* Hf(NEtMe)4 adsorbed on α-cristobalite SiO2(101) with 4.9 single silanols per nm², coverage 0.61 per nm², intact: HSE06-D3//r2SCAN+rVV10 (remark: the same calculation in r2SCAN+rVV10 missed its lab check; at best metastable, as a reacted form is lower in r2SCAN+rVV10) E_ads (negative for stable adsorption) -1.14 eV